Formula & Space group & Case & Theory & Result \\
\hline
Si3C & P3m1 & +0.8% biaxial strain parallel to (0001) & Tersoff (force field) & E_strained − E_unstrained 0.269 meV per atom; average in-plane stress (tensile positive) -0.861 GPa \\
Ga5P3As2 & R3m & under uniaxial strain of -4.5% in the [1-100] direction, other dimensions fixed & PET-OMat-S (machine-learned potential) & E_strained − E_unstrained 19.64 meV per atom; σ (uniaxial, tension positive) -6.567 GPa \\
SnSiO4 & P2 & under uniaxial strain of +3% in the [100] direction & rigid-ion Morse (force field) & E_strained − E_unstrained 2.487 meV per atom; σ (uniaxial, tension positive) 1.863 GPa \\
Hg3ZnTe4 (mercury zinc telluride) & P-4m2 & +2.4% equibiaxial strain in (001), other strain components zero & Stillinger-Weber (force field) & E_strained − E_unstrained 11.10 meV per atom; average in-plane stress (tensile positive) 2.204 GPa \\